DFT results

c-Si, substitutional Re dopant (Re_{Si}), overall spin moment 1 μB when the defect charge is 0, 0 μB when it is -1 / r2SCAN / mass-weighted displacement ΔQ between charge states 0 and -1: 0.54 amu^½ Å / largest atomic displacement between the 0 and -1 charge states: 0.03 Å
monoclinic HfO₂ (#14), substitutional N impurity at the O site (N_{O}), 3-fold Hf-coordinated O site, mean distance 2.08 Å, total magnetic moment 0 μB for q = +3 and 1 μB for q = +2, metastable configuration for q = +3 / r2SCAN (remark: one charge is never the lowest (negative U); a lower electronic state was found; one charge would lose its carrier to a band) / mass-weighted displacement ΔQ between charge states +3 and +2: 2.61 amu^½ Å / largest atomic displacement between the +3 and +2 charge states: 0.20 Å
hexagonal La₂O₃ (#164), substitutional Zn impurity at the La site (Zn_{La}), overall spin moment 1 μB when the defect charge is 0, 0 μB when it is -1 / r2SCAN (remark: the same atoms are lower as another defect) / mass-weighted displacement ΔQ between charge states 0 and -1: 2.77 amu^½ Å / largest atomic displacement between the 0 and -1 charge states: 0.13 Å
4H-SiC, C monovacancy paired with a substitutional Mg impurity at the Si site (V_{C}–Mg_{Si}), C on h and Si on k, m = 1 μB at charge -1, m = 0 μB at charge -2, q = -1 in a metastable configuration / HISS / mass-weighted displacement ΔQ between charge states -1 and -2: 1.30 amu^½ Å / largest atomic displacement between the -1 and -2 charge states: 0.13 Å
sapphire (Al₂O₃), Rh in an interstitial position (Rhᵢ), overall spin moment 2 μB when the defect charge is +1, 1 μB when it is 0 / DD-r²SCAN / mass-weighted displacement ΔQ between charge states +1 and 0: 5.69 amu^½ Å / largest atomic displacement between the +1 and 0 charge states: 0.47 Å
interstitial H near the interface of amorphous Al2O3 on amorphous SiO2, 3.6 Å into the amorphous SiO2 from interface 2, bonded to 1 O at charge +1, bonded to 1 Si at charge -1 / HSE06 (remark: one site in one model; a metastable level; a lower state of another sort isn't counted; this method missed its lab check; includes rebonding) / mass-weighted displacement ΔQ between charge states +1 and 0: 4.2 amu^½ Å
beta-Ga2O3 (C2/m), vacancy of O, on the O site with 3 Ga neighbours at a mean 1.91 Å, net spin 1 μB at charge +1 and 0 μB at charge 0, in a metastable form at charge 0 / HISS (remark: one charge is never the lowest (negative U)) / mass-weighted displacement ΔQ between charge states +1 and 0: 4.04 amu^½ Å / largest atomic displacement between the +1 and 0 charge states: 0.33 Å
β-Si₃N₄, N monovacancy paired with a substitutional Ge impurity at the Si site (V_{N}–Ge_{Si}), 3-fold Si-coordinated N site, mean distance 1.74 Å, total magnetic moment 1 μB for q = -2 and 0 μB for q = -3, metastable configuration for q = -2 / HISS (remark: it has rearranged away from the named sites) / mass-weighted displacement ΔQ between charge states -2 and -3: 2.76 amu^½ Å / largest atomic displacement between the -2 and -3 charge states: 0.28 Å
monoclinic ZrO2 (P21/c), vacancy of O, on the O site with 3 Zr neighbours at a mean 2.09 Å, net spin 1 μB at charge +1 and 0 μB at charge 0, in a metastable form at charge 0 / HISS / mass-weighted displacement ΔQ between charge states +1 and 0: 2.35 amu^½ Å / largest atomic displacement between the +1 and 0 charge states: 0.17 Å
C (#227), substitutional Ga dopant (Ga_{C}), overall spin moment 1 μB when the defect charge is 0, 0 μB when it is -1 / HISS / mass-weighted displacement ΔQ between charge states 0 and -1: 0.57 amu^½ Å / largest atomic displacement between the 0 and -1 charge states: 0.05 Å
α-quartz SiO₂, substitutional P impurity at the O site (P_{O}), overall spin moment 2 μB when the defect charge is +1, 1 μB when it is 0 / HISS (remark: the spin is unsure) / mass-weighted displacement ΔQ between charge states +1 and 0: 2.92 amu^½ Å / largest atomic displacement between the +1 and 0 charge states: 0.25 Å
HfSiO₄ (#141), Hf monovacancy (V_{Hf}), overall spin moment 0 μB when the defect charge is -2, 1 μB when it is -3 / r2SCAN (remark: one charge is never the lowest (negative U); less sure for a partly filled level) / mass-weighted displacement ΔQ between charge states -2 and -3: 6.96 amu^½ Å / largest atomic displacement between the -2 and -3 charge states: 0.96 Å
zinc-blende SiGe (F-43m), Se on Si's site, an ordered alloy, net spin 1 μB at charge +1 and 0 μB at charge 0 / HSE06 / mass-weighted displacement ΔQ between charge states +1 and 0: 0.53 amu^½ Å / largest atomic displacement between the +1 and 0 charge states: 0.01 Å
N vacancy near the interface of Si₃N₄ on the polar faces of GaN, N-face (0001̄) GaN/a-Si₃N₄ interface 2, site 5.3 Å into the Si₃N₄, bonded to 3 Si / HSE06 (remark: one site in one model; includes a wider rearrangement of the stack; the defect moves or rebonds away from this site; not converged with the cell's size; this method missed its lab check; includes rebonding) / mass-weighted displacement ΔQ between charge states +3 and +1: 11.5 amu^½ Å
bixbyite In₂O₃, substitutional Bi impurity at the In site (Bi_{In}), 6-fold O-coordinated In site, mean distance 2.19 Å, total magnetic moment 0 μB for q = +2 and 1 μB for q = +1, metastable configuration for q = +2 / r2SCAN / mass-weighted displacement ΔQ between charge states +2 and +1: 1.46 amu^½ Å / largest atomic displacement between the +2 and +1 charge states: 0.11 Å
interstitial H near the interface of Si₀.₇₅Ge₀.₂₅ strained to Si(001), bonded to 2 Si (charge +1) or 1 Si (charge -1), 4.1 Å into Si from interface 1 / HSE06 (remark: one site in one model; its depth differs with its charge; this method missed its lab check; includes rebonding) / mass-weighted displacement ΔQ between charge states +1 and -1: 5.0 amu^½ Å
interstitial H in the SiO₂/Si(110) interface region, on the a-SiO₂ side, 5.2 Å from interface 2, bonds: 1 O at charge +1, 1 Si at charge -1 / HSE06 (remark: one site in one model; one charge is only metastable; a lower state of another sort isn't counted; its depth differs with its charge; this method missed its lab check; includes rebonding) / mass-weighted displacement ΔQ between charge states +1 and 0: 4.4 amu^½ Å
interstitial H in the Si₃N₄/Si(001) interface region, d = 0.5 Å into Si from interface 1, N-bonded (1) for q = +1, Si-bonded (1) for q = -1 / HSE06 (remark: one site in one model; its depth differs with its charge; this method missed its lab check; includes rebonding) / mass-weighted displacement ΔQ between charge states +1 and -1: 4.7 amu^½ Å
O_i near the a-Al₂O₃/a-InGaZnO₄ interface, d = 2.3 Å from interface 1 into a-InGaZnO₄, bonding: 2 O (q = +2), 2 Ga + 1 Zn (q = -2) / HSE06 (remark: one site in one model; a metastable level; the glass itself may hold the carrier; the defect moves or rebonds away from this site; not converged with the cell's size; this method missed its lab check; includes rebonding) / mass-weighted displacement ΔQ between charge states 0 and -1: 7.9 amu^½ Å
InGaZnO₄ (#10), O monovacancy paired with a substitutional Al impurity at the Ga site (V_{O}–Al_{Ga}), ordered cation arrangement, at the O site with 1 Ga and 3 In nearest neighbours, mean distance 2.15 Å, net magnetization 1 μB in charge state +1 and 0 μB in charge state 0, metastable structure in charge state 0 / DD-r²SCAN (remark: one charge is never the lowest (negative U); the pair isn't bound at some charges) / mass-weighted displacement ΔQ between charge states +1 and 0: 3.76 amu^½ Å / largest atomic displacement between the +1 and 0 charge states: 0.21 Å
ordered Hf₀.₅Zr₀.₅O₂ (#7), substitutional Ga impurity at the Hf site (Ga_{Hf}), overall spin moment 1 μB when the defect charge is -2, 0 μB when it is -3 / DD-r²SCAN (remark: one charge is never the lowest (negative U); the same atoms are lower as another defect) / mass-weighted displacement ΔQ between charge states -2 and -3: 4.96 amu^½ Å / largest atomic displacement between the -2 and -3 charge states: 0.40 Å
diamond-cubic Ge (#227), substitutional Rh dopant (Rh_{Ge}), overall spin moment 1 μB when the defect charge is 0, 0 μB when it is -1 / HISS / mass-weighted displacement ΔQ between charge states 0 and -1: 3.59 amu^½ Å / largest atomic displacement between the 0 and -1 charge states: 0.17 Å
O_i near the a-SiO₂/a-InGaZnO₄ interface, on the a-SiO₂ side, 1.6 Å from interface 2, bonds: 2 O at charge +2, 2 Si at charge -2 / HSE06 (remark: one site in one model; the defect moves or rebonds away from this site; not converged with the cell's size; this method missed its lab check; includes rebonding) / mass-weighted displacement ΔQ between charge states 0 and -2: 22.2 amu^½ Å
wurtzite GaN, substitutional Rh impurity at the Ga site (Rh_{Ga}), overall spin moment 0 μB when the defect charge is +2, 1 μB when it is +1 / DD-r²SCAN / mass-weighted displacement ΔQ between charge states +2 and +1: 1.53 amu^½ Å / largest atomic displacement between the +2 and +1 charge states: 0.14 Å
an O vacancy near the interface of Al2O3 on 4H-SiC(0001), 5.4 Å into the amorphous Al2O3 from interface 1, the Si face, (0001), of 4H-SiC against Al2O3, at a site bonded to 3 Al / HSE06 (remark: one site in one model; includes a wider rearrangement of the stack; a lower structure may be missing; this method missed its lab check; includes rebonding) / mass-weighted displacement ΔQ between charge states +2 and 0: 14.6 amu^½ Å